thermal ALD of Co on Co(0001) from Co(Me-amd)2, then O3, doses: 10 Pa for 2 s then 100 Pa for 10 s, with 5 s purges, Me-amd: N,N'-dimethylacetamidinate | a mean-field microkinetic model on r2SCAN+rVV10//rev-vdW-DF2 (worse than guessing on published processes) (remark: this model missed its lab check; the growth of metal is probably false, as such processes give oxides; the model has no sink for the precursor's carbon, so any that stays limits growth; the precursor may be bound too weakly, as this method favours another spin; saturation is unsure, as dense layers rebuild the surface) | lowest temperature of the ALD window (scanned from 50 to 400 °C) 375 °C
alpha-alumina, oxygen-site nitrogen next to aluminum-site germanium, charge +1, spin 1/2, about C1 symmetry, nucleus: Al with 5 O at 1.86 to 1.98 Å and 1 N at 1.92 Å, 1.92 Å from the atom with the most spin | HSE06 hybrid DFT | quadrupole coupling eQVzz/h of ²⁷Al -3.94 MHz | field-gradient asymmetry η 0.65 | net spin on the atom (in its Voronoi cell) 0.000 electrons | net s spin on the atom (in its PAW sphere) -0.002 electrons | net p spin on the atom (in its PAW sphere) -0.004 electrons | net d spin on the atom (in its PAW sphere) 0.001 electrons
dimerized silicon (100)-(2×1) with one Si–H bond per dimer atom, reaction Si-H* + Si(NMe2)4 → Si-Si(NMe2)3* + HNMe2 (ligand exchange on a hydrogen-ended surface), in-plane supercell area of 1.18 nm² | HSE06-D3(BJ)//r2SCAN+rVV10 (remark: its k-points omit Γ, so the gap may be too wide; the saddle covers only part of the step) | calculated gap of the thin slab with its surface states (at the transition state) 2.09 eV
gaseous IrCp(SMe2), name: (cyclopentadienyl)(dimethyl sulfide)iridium | binary-encounter-Bethe (BEB) theory on G0W0 levels//ωB97X-D3(BJ) (remark: not checked against measurements; a ground state's spin is unsure) | peak total electron-impact ionization cross section 33.4 Å² | electron energy at the peak of the ionization cross section 66 eV
polar o-ZrO<sub>2</sub> co-doped with cation-site Sc (6.25%) and anion-site H (3.12%), no applied stress, random alloy modelled by one Zr<sub>30</sub>Sc<sub>2</sub>O<sub>62</sub>H<sub>2</sub> SQS, single-domain, axis convention: 1 the longest axis, 3 parallel to P on the fluorite-referenced branch | HSE06 hybrid DFT (remark: not checked against measurements) | elastic constant C44 85 GPa | elastic constant C55 80 GPa | elastic constant C66 116 GPa
wurtzite aluminum nitride, nitrogen-site sulfur next to nitrogen-site carbon, charge state 0 | r2SCAN meta-GGA (remark: such values missed their lab check) | initial-state N 1s binding-energy shift from the perfect crystal (one atom 3.9 Å from the defect's centre, the lower in value of 2 sorts there) -0.24 eV | initial-state N 1s binding-energy shift from the perfect crystal (one atom 3.9 Å from the defect's centre, the higher in value of 2 sorts there) 0.05 eV | initial-state N 1s binding-energy shift from the perfect crystal (mean over 2 atoms 4.5 Å from the defect's centre, the lower in value of 2 sorts there) -0.28 eV | initial-state N 1s binding-energy shift from the perfect crystal (mean over 2 atoms 4.5 Å from the defect's centre, the higher in value of 2 sorts there) 0.07 eV | initial-state N 1s binding-energy shift from the perfect crystal (one atom 6.3 Å from the defect's centre) 0.38 eV
acid hydrolysis of the Si–Br bond in Si(SiH<sub>3</sub>)<sub>3</sub>–Br (a cluster model of halogen-etched silicon) by H<sub>3</sub>O⁺ in aqueous solution, associative pathway, 3 additional explicit waters, etchant concentration 1 mol/L | LC-ωPBE-D3(BJ)/SMD//B3LYP-D4 (remark: this method missed its lab check; rough, as its top isn't a saddle; probably too high, as the hydronium must stay beside the bond) | log10 of the Eyring rate per bond in s⁻¹ (25 °C, 1 mol/L of etchant) -2.5
W on Si's site near the interface of pseudomorphic Si0.75Ge0.25 on Si(001), 2.1 Å into the Si0.75Ge0.25 from interface 1, at a site bonded to 4 Si | r2SCAN meta-GGA (remark: one site in one model) | effective correlation energy U (charge -1) 0.71 eV
bare Si<sub>0.5</sub>Ge<sub>0.5</sub>(100) surface, buckled-dimer p(2×2) phase, etch step CH3F(g) → CH3 (on 1 Ge) + F (on 1 Si) (CH3F breaking its C-F bond), simulation cell of 1.22 nm² | rev-vdW-DF2//r2SCAN+rVV10 (remark: not checked against measurements; one random arrangement of the alloy) | activation barrier (from the adsorbed state) 0.25 eV | transition-state energy (relative to the separated reactants) -0.09 eV | reverse barrier 2.65 eV | overall barrier (largest rise from any state to a later one) 0.25 eV
Ga dangling bond (backed by three N) with added SH near the interface of Al2SiO5 on GaN(0001), depth 0.8 Å in the GaN, Ga-polar (0001) face against Al<sub>2</sub>SiO<sub>5</sub>, interface 1 | HISS (remark: one site in one model; the site was built around H, so may be tight; a lower structure may be missing; the passivant also bonds to other atoms; includes a wider rearrangement of the stack; its depth differs with its charge; not checked against measurements) | passivation reaction energy (negative if exothermic) exchanging atoms with orthorhombic S8 and H2 molecules (Fermi level at mid-gap of GaN) 0.95 eV | passivation reaction energy (negative if exothermic) from H2S, releasing 1/2 H2 (Fermi level at mid-gap of GaN) 1.45 eV
gas-phase protolysis NiCp2 + CH3CH2OH → Ni(CH3CH2O)Cp + CpH | ωB97X-D3(BJ) | activation entropy at 298 K and 1 bar (from separated reactants, triplet path) -154.6 J/(mol K) | zero-point contribution to the activation enthalpy (from separated reactants, triplet path) -8.9 kJ/mol
cobalt aluminide [#221], sheared along [001] on (110) with all other stress components relaxed to a constant 2 GPa hydrostatic tension, stress and strain in excess of their hydrostatic values | r2SCAN meta-GGA (remark: not checked against measurements; run without spin, though a magnetic state lies lower at the highest stress) | ideal shear strength (first peak of the true stress) 25.3 GPa | engineering shear strain at the peak stress 28 %
the reaction Rh(Me-amd)(CO)2* → Rh(CH3NC(CH3)NCH2)(CO)2* + H* on Rh(111) precovered with 11.4 Al per nm², 1.57 nm² cell, Me-amd: N,N'-dimethylacetamidinate | rev-vdW-DF2 (remark: this method missed its lab check on clean surfaces' barriers; the surface itself rearranges; the layer rearranges into a higher form than its reference, and a lower one may exist; an adsorbed state may be short-lived; it may split as it lands; the layer has a lower arrangement that the search missed; the search may have missed a lower arrangement of the layer) | activation barrier from the adsorbed reactant 0.90 eV
interstitial O near the interface of ZrO2/SiO2 on Si(001), 0.2 Å into the amorphous SiO2 from interface 3, the second interface of SiO2 with ZrO2, bonded to 1 O + 2 Zr at charge 0, bonded to 2 Zr at charge -2 | HSE06 hybrid DFT (remark: one site in one model; one charge is only metastable; the defect moves or rebonds away from this site; not converged with the cell's size; its depth differs with its charge; this method missed its lab check; includes rebonding) | mass-weighted displacement ΔQ between the charge states (-1/-2) 14.4 amu^½ Å
CoSi(100) slab with one Sc atom substituted at the Co site 3.0 Å below its Co/Si-terminated surface | RPBE on rescaled rev-vdW-DF2 geometries (remark: the same calculation in rev-vdW-DF2 missed its lab check on pure metals) | segregation energy (from the like site 4.3 Å deep, negative if this site is favored) -0.79 eV
beta-silicon nitride, interstitial rhodium, charge 0, spin 1/2, about C1 symmetry, nucleus: N with 3 Si at 1.74 to 1.76 Å and 1 Rh at 2.43 Å, 2.43 Å from the atom with the most spin | HSE06 hybrid DFT | isotropic ¹⁴N hyperfine coupling a 3.08 MHz | axial ¹⁴N hyperfine coupling b (A∥ = a + 2b) 1.12 MHz | quadrupole coupling eQVzz/h of ¹⁴N -1.59 MHz | field-gradient asymmetry η 0.15 | net spin on the atom (in its Voronoi cell) 0.014 electrons | net s spin on the atom (in its PAW sphere) 0.001 electrons